Computed values

Compound; Space group; Case; Theory; Result
beta-CaAlF5; -; -; DD-RSH-CAM; calculated Eg^dir − Eg (DD-RSH-CAM) 0.00 eV
Sc6S5; C2/m; -; r²SCAN; cell volume per atom 19 Å³ per atom
Mg4Al3; P6/mmm; -; r2SCAN with the coupling to phonons; Sommerfeld coefficient γ (r2SCAN, SOC-corrected where applicable) 10.47 mJ/(mol K²)
WC-type ZrSe; P-6m2; -; r²SCAN; "modulus of elasticity in shear 77 GPa; modulus of elasticity in tension 193 GPa"
DyICl2; Cmcm; window: 120 400; HSE06+D3; "dominant Raman peak position (HSE06, 120–400 cm⁻¹ window) 144 cm⁻¹; HSE06 Raman efficiency of the most intense line between 120 and 400 cm⁻¹ 299.0 10⁻⁹ per cm and steradian; total Raman dS/dΩ (HSE06, non-LO modes, 120–400 cm⁻¹) 415.0 10⁻⁹ per cm and steradian; integrated intensity of the strongest Raman peak between 120 and 400 cm⁻¹ relative to the whole spectrum (HSE06) 59 %; HSE06 maximum zone-center phonon frequency without the non-analytical term correction 277 cm⁻¹"
Ti3CBi; Cmcm; -; r²SCAN; "modulus of elasticity in shear 56 GPa; modulus of elasticity in tension 146 GPa"
SrTi(BO3)2; R-3; -; r2SCAN+rVV10; magnetic moment per atom 0.0 μ_B/atom
Ca6Al7O16F; I-42d; -; HSE; calculated Eg (direct) 5.45 eV